Computed values

Task: estimate the r2SCAN+rVV10 result for the Mo_i defect in BiSbTe3 in P2/m (an ordered alloy) (remark: the spin is unsure; a lower state may be missing).
Answer: no. of unpaired electrons for defect charge +3 3, no. of unpaired electrons for defect charge +1 1, no. of unpaired electrons for defect charge 0 0.0, on-site magnetic moment of Mo in the +3 charge state, integrated over the PAW sphere 2.38 μ_B and on-site magnetic moment of Mo in the +1 charge state, integrated over the PAW sphere 0.99 μ_B

Q: What does DFT-r2SCAN give for the Cd_Hf defect in zircon-type hafnium silicate?
A: The no. of unpaired electrons for defect charge 0 is 0.0, the no. of unpaired electrons for defect charge -1 is 1 and the no. of unpaired electrons for defect charge -2 is 0.0.

Q: What does DFT-r2SCAN give for the Nb_Al defect in Al7BN8 in Cm (an ordered alloy, on the 4b site with 4 N neighbours at a mean 1.90 Å) (remark: the spin is unsure)?
A: The no. of unpaired electrons for defect charge +2 is 0.0, the no. of unpaired electrons for defect charge +1 is 1, the no. of unpaired electrons for defect charge -2 is 2, the on-site magnetic moment of Nb in the +1 charge state, integrated over the PAW sphere is 0.62 μ_B and the on-site magnetic moment of Nb in the -2 charge state, integrated over the PAW sphere is 1.17 μ_B.

Q: What does DFT-r2SCAN give for the Cu_Al defect in ordered Ga0.25Al0.75P in P-43m (an ordered alloy) (remark: the spin is unsure)?
A: The no. of unpaired electrons for defect charge +1 is 3, the no. of unpaired electrons for defect charge -1 is 1, the no. of unpaired electrons for defect charge -2 is 0.0 and the on-site magnetic moment of Cu in the +1 charge state, integrated over the PAW sphere is 0.49 μ_B.

Task: estimate the DFT-r2SCAN result for the Pd_Si defect in zincblende Ge0.5Si0.5 (remark: the spin is unsure).
Answer: no. of unpaired electrons for defect charge +1 1 and on-site magnetic moment of Pd in the +1 charge state, integrated over the PAW sphere 0.21 μ_B

Q: What does r2SCAN+rVV10 give for Pd on Mo's site in 2H-MoTe2 in P63/mmc (remark: the spin is unsure)?
A: The no. of unpaired electrons for defect charge +2 is 0.0, the no. of unpaired electrons for defect charge +1 is 1 and the on-site magnetic moment of Pd in the +1 charge state, integrated over the PAW sphere is 0.04 μ_B.

Task: estimate the r2SCAN+rVV10 result for the Be_As defect in monoclinic arsenic triselenide (on the 4e site with 3 Se neighbours at a mean 2.42 Å).
Answer: no. of unpaired electrons for defect charge +1 0.0, no. of unpaired electrons for defect charge 0 1, no. of unpaired electrons for defect charge -1 0.0 and on-site magnetic moment of Be in the 0 charge state, integrated over the PAW sphere 0.00 μ_B

Q: What does r2SCAN+rVV10 give for the Ga_Ge defect in ordered GeSe0.25S0.75 in P-1 (an ordered alloy, on the 2i site with 3 S neighbours at a mean 2.44 Å)?
A: The no. of unpaired electrons for defect charge +1 is 0.0, the no. of unpaired electrons for defect charge 0 is 1, the no. of unpaired electrons for defect charge -1 is 0.0 and the on-site magnetic moment of Ga in the 0 charge state, integrated over the PAW sphere is 0.23 μ_B.

Q: What does r2SCAN+rVV10 give for the As_Se defect in ordered Mg0.5Zn0.5Se in P-4m2 (an ordered alloy) (remark: the spin is unsure)?
A: The no. of unpaired electrons for defect charge +4 is 1, the no. of unpaired electrons for defect charge +2 is 1, the no. of unpaired electrons for defect charge 0 is 1, the no. of unpaired electrons for defect charge -1 is 0.0, the on-site magnetic moment of As in the +4 charge state, integrated over the PAW sphere is 0.34 μ_B and the on-site magnetic moment of As in the +2 charge state, integrated over the PAW sphere is 0.33 μ_B.

Q: What does r2SCAN+rVV10 give for the Ni_As defect in monoclinic arsenic telluride (on the 4i site with 6 Te neighbours at a mean 2.88 Å)?
A: The no. of unpaired electrons for defect charge +1 is 0.0, the no. of unpaired electrons for defect charge 0 is 1 and the on-site magnetic moment of Ni in the 0 charge state, integrated over the PAW sphere is 0.60 μ_B.

Q: What does DFT-r2SCAN give for Ca on In's site in InAl3P4 in P-43m (an ordered alloy)?
A: The no. of unpaired electrons for defect charge 0 is 1 and the no. of unpaired electrons for defect charge -1 is 0.0.

Q: What does DFT-r2SCAN give for vanadium substituting for Al in ordered In0.25Al0.75As in P-43m (an ordered alloy)?
A: The no. of unpaired electrons for defect charge +1 is 1, the no. of unpaired electrons for defect charge 0 is 2, the no. of unpaired electrons for defect charge -1 is 3, the on-site magnetic moment of V in the +1 charge state, integrated over the PAW sphere is 1.35 μ_B, the on-site magnetic moment of V in the 0 charge state, integrated over the PAW sphere is 1.97 μ_B and the on-site magnetic moment of V in the -1 charge state, integrated over the PAW sphere is 2.45 μ_B.